Calculated properties

Formula; Space group; System; Theory; Remark; Result
interstitial N near the interface of amorphous Al2O3 on amorphous InGa3Zn2O8; -; 0.7 Å into the amorphous InGa3Zn2O8 from interface 2, bonded to 1 In + 2 O at charge +3, bonded to 1 Ga + 1 O + 2 Zn at charge -1; r²SCAN; "one site in one model; the glass itself may hold the carrier; includes a wider rearrangement of the stack; not converged with the cell's size; the same calculation in HSE06 missed its lab check"; ε(+3/+2) − E_VBM, a-InGa₃Zn₂O₈ 0.63 eV
W(110) surface with a 1/2 ML (2×1) oxygen overlayer in threefold sites; -; "C atom (in C2H5; bonded to 2 H and C, and to 2 W of the surface) of the adsorbed product of the step ZnEt2 → ZnEt* + Et*, adsorbed at a surface density of 0.88 × 10¹⁴ per cm²"; r2SCAN+rVV10; the product may have lower forms; "shortest C-H bond distance 1.10 Å; d_max(C–H) 1.11 Å; d(C–C) 1.54 Å; shortest adsorbate–surface C–W distance 2.26 Å; length of the longest bond from carbon to surface tungsten 2.51 Å; height above the topmost non-hydrogen atom of the adsorbate-free surface 0.9 Å"
IrO₂(110)-supported Co_6 cluster (bare support); -; most favorable adsorption geometry found, cluster unreacted with the surface; r2SCAN+rVV10; "this method missed its lab check; may include a change of the surface itself; rests on an intact structure that is metastable against reacting with the surface; the thin slab distorts"; fragmentation energy, N → 3 + 3 atoms, both fragments adsorbed 0.17 eV
Pt(MeCp)Me3 adsorbed on bare Cu2O(111); -; molecular adsorption, coverage 0.81 nm⁻²; ωB97M-V//r2SCAN+rVV10; "not checked against measurements; partly dissociated, with a bond stretched by over 18%"; adsorbate binding energy Eb (more negative = stronger binding) -1.58 eV
transition state of the gas-phase abstraction Hf(N(CH3)2)4 + CH3 → Hf(CH3NCH2)(N(CH3)2)3 + CH4; -; via the spin-doublet route; ωB97X-D3(BJ); -; "magnitude of the imaginary vibrational frequency 1462 1/cm; sum of Hirshfeld charges on the atoms of the first reactant 0.05 e; net spin population on the first reactant fragment 0.45"
non-polar Pbcn phase of HfO₂ with 6.25% of the cations replaced by Ba and 6.25% by W; -; cell and ions relaxed to zero stress, single Hf₂₈Ba₂W₂O₆₄ SQS cell; PBEsol; not checked against measurements; "minimum pseudocubic lattice parameter 4.981 Å; middle pseudocubic lattice parameter 5.172 Å; largest pseudocubic lattice parameter 5.673 Å"
rock-salt phase of ZnO containing 4.17 at.% Na (cation basis) with a compensating O-site vacancy fraction of 2.08%; -; cell and ions relaxed to zero stress, single Zn₄₆Na₂O₄₇ SQS cell; r2SCAN+rVV10; -; cell volume normalised by the number of cation sites 19.37 Å³
a 2-atom Bi cluster on monolayer 1T-SnS2; -; unreacted with the surface; rev-vdW-DF2; the same calculation in r2SCAN+rVV10 missed its lab check; energy of the non-flat (heaped or upright) geometry referenced to the flat-lying geometry 0.50 eV
surface step CpIr(cod)* → CpIr(cyclo[CCH₂CH₂CHCHCH₂CH₂CH])* + H* on the Ir(100) surface; -; cod: 1,5-cyclooctadiene; harmonic transition-state theory on rev-vdW-DF2; this method missed its lab check on barriers; "log10(kf/s⁻¹) at 200 °C 5.7; log10(kf/s⁻¹) at 300 °C 7.0; log10(kf/s⁻¹) at 400 °C 7.9; reactive sticking coefficient at 300 °C (log10) 0.0"
a-InGaZnO (In:Ga:Zn = 2:3:1); -; "Ga atom (bonded to 4 O; 3.22 Å from the defect) at interstitial H (charge -1; as a hydroxyl; nearest metals Zn at 2.3 Å, Ga at 2.5 Å, In at 2.7 Å, In at 3.0 Å and Ga at 3.1 Å)"; LAK on r2SCAN geometries; "such values missed their lab check; a learned potential made the glass; it may ionize in a larger cell; metals trap two of the electrons, and in HSE06 such forms are almost never as stable as charge +1; includes a lasting rearrangement of the glass"; ⁷¹Ga C_Q 18.3 MHz
gas-phase abstraction Mo((CH3)3CN)2Cl2 + SiCl3 → Mo((CH3)3CN)2Cl + SiCl4; -; -; ωB97M-V//ωB97X-D3(BJ); this method missed its lab check on activation energies; ΔH‡ (298 K, doublet path, vs. separated reactants) -0.6 kJ mol⁻¹
F-Si(111) surface with each top Si atom singly terminated; -; "etch step Cl2(g) → Cl (on a further Si) + Cl (on a further Si), with the surface's Si-Si and Si-Si parted, and Si-F formed (the first reaction of Cl2 near the Si-Si back bond of (*Si)SiF3; once the site has reacted with 2 F2), in-plane cell area of 1.15 nm²"; transition-state theory on HSE06-D3(BJ)//r2SCAN+rVV10; "r2SCAN+rVV10 missed its lab check on barriers; an adsorbed atom starts beneath the surface; another bond may react more easily"; "log10 of the elementary-step rate per free surface site in s⁻¹ from the gas at p = 1 Torr and T = 25 °C -21.3; log10 of the elementary-step rate per free surface site in s⁻¹ from the gas at p = 1 Torr and T = 250 °C -11.2; log10 of the elementary-step rate per free surface site in s⁻¹ from the gas at p = 1 Torr and T = 600 °C -5.7; base-10 logarithm of the first-order rate constant in s⁻¹ for reaction of the adsorbed reactant at 25 °C -14.5; base-10 logarithm of the first-order rate constant in s⁻¹ for reaction of the adsorbed reactant at 250 °C -3.4"
gas-phase dissociative ionization e⁻ + ScCp2Br → ScCp2 + Br⁺ + 2 e⁻; -; -; ωB97M-V//ωB97X-D3(BJ); not checked against measurements; 0 K thermochemical limit for the reaction 15.97 eV
thermal ALD of NiAl on Al/Ni-terminated NiAl(110) from Ni(dmap)2, then AlH3(N(CH3)3); -; doses: 10 Pa for 2 s then 100 Pa for 10 s, with 5 s purges, dmap: 1-dimethylamino-2-propoxide; a mean-field microkinetic model on r2SCAN+rVV10//rev-vdW-DF2 (worse than guessing on published processes); "this model missed its lab check; growth from the precursor alone may be false; the model has no sink for the precursor's carbon, so any that stays limits growth; the cycles deposit an excess of the co-reactant's metal, with solid Al2O3 favoured; the co-reactant alone keeps depositing its own metal; not yet steady"; "net Al GPC at 200 °C 510 atoms/nm²; net Ni GPC at 200 °C 0.025 atoms/nm²"
H loss from adsorbed SiH₃N(CH₃)₂ to give SiH₂N(CH₃)₂* and H* on the Ni/Si termination of NiSi(111) after preadsorption of 2.6 PF₃/nm²; -; A = 1.16 nm²; harmonic transition-state theory on optB88-vdW//rev-vdW-DF2; "the same calculation in rev-vdW-DF2 missed its lab check on clean surfaces' barriers; the layer rearranges into a higher form than its reference, and a lower one may exist; an adsorbed state may be short-lived; the saddle has no imaginary mode on a rigid slab; may be too fast, as any rise to the separated fragments isn't counted"; "log10(kf/s⁻¹) at 200 °C 7.7; log10(kf/s⁻¹) at 300 °C 8.6; log10(kf/s⁻¹) at 400 °C 9.2"
cubic Y2O3; Ia-3; Ge on Y's site next to N on O's site, charge +1, spin 1/2, on the Y site with 6 O at a mean 2.28 Å, about C1 symmetry, nucleus: O with 3 Y at 2.18 to 2.22 Å, 2.75 Å from the atom with the most spin; r2SCAN on HSE06 geometries; in a test radical the isotropic part was over 25% off the all-electron value; "¹⁷O isotropic hyperfine coupling constant -22.5 MHz; axial component of the ¹⁷O hyperfine tensor, (A∥ − A_iso)/2 -13.9 MHz"
the reaction H2O* → OH* + H* on Al/Ru-terminated RuAl(110); -; -; rev-vdW-DF2; -; "breaking O-H bond distance at the TS 1.28 Å; imaginary frequency of the transition state (magnitude, rigid slab) 1135 1/cm; net Bader charge on the adsorbate in the activated complex -0.47 e; ZPE(TS) − ZPE(reactant state) -0.19 eV"
alpha-Al₂O₃; R3̄c, rhombohedral; Cd_Al, charge 0, spin 1/2, about C1 symmetry, nucleus: O with 3 Al at 1.81 to 1.93 Å and 1 Cd at 2.06 Å, 2.99 Å from the atom with the most spin; r2SCAN on HSE06 geometries; in a test radical the isotropic part was over 25% off the all-electron value; "¹⁷O isotropic hyperfine coupling constant -5.71 MHz; axial component of the ¹⁷O hyperfine tensor, (A∥ − A_iso)/2 -9.81 MHz"
atomic Si adsorbed on Ru/Si-terminated CsCl-type RuSi(110) precovered with 14.4 Si per nm²; -; A = 0.97 nm²; rev-vdW-DF2; "this method missed its lab check on clean surfaces; the surface itself rearranges; an adsorbed state may be short-lived"; "formation energy relative to SiH₄(g) and H₂(g) 0.08 eV; weakening of adsorption relative to the clean surface (positive if weaker) 0.16 eV"
non-crystalline In-Ga oxide of metal composition In:Ga = 2:1; -; "O atom (bonded to 2 In and 1 Ga; 3.40 Å from the defect) at interstitial H (charge -1; as H on metal; nearest metals In at 1.7 Å, Ga at 2.6 Å, In at 2.8 Å, In at 3.0 Å and In at 3.4 Å)"; r²SCAN; "not checked against measurements; a learned potential made the glass; usually not the lowest form at this charge; includes a lasting rearrangement of the glass; without the cell's charged background, about 0.2 eV higher per unit of positive charge; with the core hole its sign may differ"; "initial-state contribution to the O 1s binding energy shift from the average over O atoms in the defect-free film 0.10 eV; initial-state O 1s core-level binding energy shift relative to the same atom in the defect-free structure 0.07 eV"
baddeleyite (ZrO₂); -; La_Zr–Ta_Zr pair, charge +1, spin 1/2, about C1 symmetry, nucleus: Zr with 7 O at 2.01 to 2.38 Å, 2.22 Å from the atom with the most spin; DD-PBE0 on HSE06 geometries; "hardly checked against measurements for such a metal; a lower, rearranged state exists; the isotropic part lacks core polarization"; axial hyperfine parameter b of ⁹¹Zr (defined by A∥ = a + 2b) -2.16 MHz
bilayer of BiTeBr (Br-Bi-Te from the bottom) on BiTeBr (Te-Bi-Br from the bottom) sliding from AbC AbC to AbC BcA stacking; -; site order: bottom to top, uppercase = anion; r2SCAN+rVV10; not checked against measurements; peak interlayer shear stress (out of AbC BcA stacking) 251 MPa
gaseous CFI3; -; name: fluorotriiodomethane; G0W0@ωB97X-D3(BJ)//ωB97X-D3(BJ); -; binding energy of the occupied level numbered 7 from the HOMO, degenerate sets counted once 17.1 eV
wurtzite-type ZnO with sodium substituted on 4.17% and indium on 4.17% of the cation sites; -; stress-free, single Zn₄₄Na₂In₂O₄₈ special quasirandom structure, collective polarization reversal through the hexagonal-BN-like intermediate; LDA; "the same calculation in r2SCAN+rVV10 missed its lab check; real films switch at far lower fields"; "intrinsic coercive field from the maximum slope of the switching path, forward 16.3 MV/cm; Ec,int from the path's maximum slope, backward direction 15.8 MV/cm"